Computed values

| crystal | symmetry | theory | magnetic moment [μ_B/atom] |
|---|---|---|---|
| Mn2Ge | P63/mmc, No. 194 | r²SCAN | 0.00 |